Within DFT (r2SCAN), SrPt3Cu2(21-32) surface (P6/mmm) is found to have an E_surf of 1.59 J/m^2.

Within r2SCAN+rVV10, Mg3CdS4(221) surface (P-43m) (remark: may be polar) is found to have an E_surf of 0.98 J/m^2.

A15 Nb3Si(310) surface was studied in DFT (PBEsol), where its E_surf equals 2.43 J/m^2.

ThCo2Ni3(100) surface (Cmmm) was studied in DFT (r2SCAN), where its E_surf equals 2.09 J/m^2.